- interstitial H near the interface of SiO2 on Si0.75Ge0.25(110) strained to Si, 1.3 Å into the amorphous SiO2 from interface 1, bonded to 1 O at charge +1, bonded to 1 Si at charge -1, Fermi level at the VBM of Si0.75Ge0.25, against H2 molecules: HSE06 (remark: one site in one model; its rebonding leaves an atom further out short of a bond; not checked against measurements) ΔEf, charge state 0 1.31 eV, ΔEf, charge state -1 1.57 eV
- Si on C's site near the interface of nitrided SiO2 on the polar faces of 4H-SiC, 5.8 Å into the 4H-SiC from interface 2, the C face, (000-1), of 4H-SiC against nitrided SiO2, at a site bonded to 4 Si, Fermi level at the VBM of 4H-SiC, against Si and graphite: HSE06 (remark: one site in one model; not checked against measurements) ΔEf, charge state +2 4.29 eV, ΔEf, charge state +1 4.05 eV, ΔEf, charge state 0 4.38 eV
- In_Hf defect near the interface between amorphous HfO2 and the amorphous InGaZnO4 beneath it, site 1.5 Å deep on the a-HfO2 side of interface 1, coordinated by 6 O, EF = E_VBM(a-InGaZnO4), μ_In from tetragonal In and μ_Hf from hcp Hf: r2SCAN (remark: one site in one model; includes a wider rearrangement of the stack; not converged with the cell's size; not checked against measurements) ΔEf, charge state +1 6.50 eV
- SiH3 adsorbed on Cl-precovered Mo(321) with 7.2 Cl atoms per nm², slab cell with a surface area of 1.11 nm²: r2SCAN+rVV10//rev-vdW-DF2 (remark: the same calculation in rev-vdW-DF2 missed its lab check on clean surfaces) E_form using SiH4 gas and H2 gas as references -2.07 eV, adsorption energy penalty vs. the clean surface (positive = weaker binding) 0.67 eV
- interstitial-type F defect near the boundary of non-crystalline HfO2 on non-crystalline InGaZn4O7, 0.4 Å into amorphous InGaZn4O7 from interface 2, bonded to 2 Hf at charge +1 and to 1 Hf at charge -1, EF at the VBM of amorphous InGaZn4O7, F2 molecule reference: HSE06 (remark: one site in one model; includes a wider rearrangement of the stack; the defect moves or rebonds away from this site; not converged with the cell's size; not checked against measurements) ΔEf, charge state 0 -0.58 eV
- CHCCH(CH)O* on Rh(100): RPBE//rev-vdW-DF2 (remark: the same calculation in rev-vdW-DF2 missed its lab check) reaction energy to form it from the gases CH4, H2O and H2 6.37 eV
- CH3O on the DMBD-covered Ru(0001) surface (1.3 DMBD nm⁻²), 1.59 nm² cell, dmbd: 2,3-dimethylbutadiene: rev-vdW-DF2 (remark: this method missed its lab check on clean surfaces) reaction energy to form it from the gases CH4, H2O and H2 0.44 eV
- interstitial-type O defect near the boundary of non-crystalline HfO2 on non-crystalline Al2O3, a-HfO2, 3.1 Å from interface 1, neighbours 2 Hf + 1 O at q = +2, 3 Hf at q = -2, EF = VBM of a-HfO2, μ from the O2 molecule: HSE06 (remark: one site in one model; includes a wider rearrangement of the stack; not checked against measurements) ΔEf, charge state -2 3.71 eV
- orthorhombic IrSi in Pnma, neutral Ir vacancy: RPBE on r2SCAN geometries (remark: not checked against measurements) formation energy relative to bulk Ir 1.65 eV
- c-CH2CH2CH2CH2CH/Ir(100): r2SCAN+rVV10//rev-vdW-DF2 (remark: the same calculation in rev-vdW-DF2 missed its lab check) E_form using CH4 gas and H2 gas as references 3.28 eV
- Al(CH3)2 adsorbed on Al-terminated Al3Ti(110) precovered with 3.6 N(CH3)2 per nm², 1.4 nm² cell: r2SCAN+rVV10//rev-vdW-DF2 (remark: the same calculation in rev-vdW-DF2 missed its lab check on clean surfaces; the layer rearranges into a higher form than its reference, and a lower one may exist; an adsorbed state may be short-lived) energy of formation from Al(s), CH4(g) and H2(g) 0.89 eV, adsorption energy penalty vs. the clean surface (positive = weaker binding) 0.39 eV
- interstitial O near the interface of SiO2 on Si3N4, 5.8 Å into the amorphous SiO2 from interface 1, bonded to 1 O + 1 Si at charge 0, bonded to 2 Si at charge -2, Fermi level at the VBM of amorphous Si3N4, against O2 molecules: HSE06 (remark: one site in one model; the defect moves or rebonds away from this site; its depth differs with its charge; not checked against measurements) ΔEf, charge state -2 2.57 eV
- Pt(CH3)3Cp adsorbed on Pt(111): rev-vdW-DF2 (remark: this method missed its lab check) formation energy (against Pt(CH3)3Cp(g)) -1.28 eV, energy of formation from Pt(s), CH4(g) and H2(g) 8.06 eV
- interstitial H near the HfO2/Ga-terminated GaAs(001) interface, 0.1 Å into the amorphous HfO2 from interface 2, the lower cation-terminated (001) face of GaAs against HfO2, bonded to 1 O at charge +1, bonded to 1 Ga + 1 Hf at charge -1, Fermi level at the VBM of GaAs, against H2 molecules: r2SCAN (remark: one site in one model; not checked against measurements) ΔEf, charge state +1 0.05 eV, ΔEf, charge state -1 1.50 eV
- Sn_Zn defect near the interface between amorphous Al2O3 and the amorphous InGaZn4O7 beneath it, 7.0 Å into the amorphous InGaZn4O7 from interface 2, at a site bonded to 4 O, Fermi level at the VBM of amorphous InGaZn4O7, against grey Sn and hcp Zn: HISS (remark: one site in one model; a hybrid's energy for a metal is a doubtful reference; not checked against measurements) ΔEf, charge state +2 -5.14 eV
- AlHI adsorbed on the (100) facet of NiAl with Al as the terminating layer: optB88-vdW//rev-vdW-DF2 (remark: the same calculation in rev-vdW-DF2 missed its lab check; some starts fell apart, so it may be short-lived) E_f relative to Al(s) and HI(g) -2.63 eV
- an O vacancy near the interface of orthorhombic Hf0.5Zr0.5O2(100) on amorphous Al2O3, 5.9 Å into the orthorhombic Hf0.5Zr0.5O2 from interface 1, at a site bonded to 1 Hf + 2 Zr, Fermi level at the VBM of orthorhombic Hf0.5Zr0.5O2, against O2 molecules: r2SCAN (remark: one site in one model; not checked against measurements) ΔEf, charge state +1 3.25 eV, ΔEf, charge state 0 6.62 eV, ΔEf, charge state -1 10.86 eV, ΔEf, charge state -2 15.07 eV
- In_Hf defect near the interface between amorphous HfO2 and the amorphous In3GaZn2O8 beneath it, site 0.7 Å deep on the a-HfO2 side of interface 2, coordinated by 8 O, EF = E_VBM(a-In3GaZn2O8), μ_In from tetragonal In and μ_Hf from hcp Hf: HSE06 (remark: one site in one model; a hybrid's energy for a metal is a doubtful reference; not checked against measurements) ΔEf, charge state 0 8.02 eV, ΔEf, charge state -1 8.98 eV
- SiH2Cl adsorbed on Ru/Si-terminated CsCl-type RuSi(110) precovered with 7.2 Cl per nm², 0.97 nm² cell: RPBE//rev-vdW-DF2 (remark: the same calculation in rev-vdW-DF2 missed its lab check on clean surfaces) reaction energy to form it from the gases SiH4, HCl and H2 -0.59 eV, adsorption energy penalty vs. the clean surface (positive = weaker binding) 0.92 eV
- Ga vacancy near the GaN(0001)/Al2SiO5 interface, 4.1 Å into the GaN from interface 2, the N face, (000-1), of GaN against Al2SiO5, at a site bonded to 4 N, Fermi level at the VBM of GaN, against α-Ga: HISS (remark: one site in one model; includes a wider rearrangement of the stack; an unsure charge correction; a hybrid's energy for a metal is a doubtful reference; not checked against measurements) ΔEf, charge state +4 2.94 eV
- SiH2Cl on Co/Si-terminated CoSi(100) with 1.3 iPr-amd nm⁻² preadsorbed, 1.56 nm² cell, iPr-amd: N,N'-diisopropylacetamidinate: rev-vdW-DF2 (remark: this method missed its lab check on clean surfaces) reaction energy to form it from the gases SiH4, HCl and H2 -2.48 eV
- Mo(HBr)NBr3 adsorbed on the Mo/N-terminated (001) surface of β-Mo2N: rev-vdW-DF2 (remark: this method missed its lab check; some starts fell apart, so it may be short-lived) formation energy taking Mo(s), HBr(g), NH3(g) and H2(g) as the reference states -5.77 eV
- Ru(acac)2(CO) adsorbed on Al/Ru-terminated RuAl(110), acac: acetylacetonate: RPBE//rev-vdW-DF2 (remark: the same calculation in rev-vdW-DF2 missed its lab check) formation energy taking Ru(s), CH4(g), H2O(g) and H2(g) as the reference states 14.79 eV
- O vacancy near the interface of Hf0.5Zr0.5O2/SiO2 on the Si(001) substrate, 0.6 Å into the amorphous SiO2 from interface 2, the first interface of SiO2 with Hf0.5Zr0.5O2, at a site bonded to 2 Si, Fermi level at the VBM of Si, against O2 molecules: HISS (remark: one site in one model; the carrier is trapped on other atoms nearby; not converged with the cell's size; not checked against measurements) ΔEf, charge state +1 7.35 eV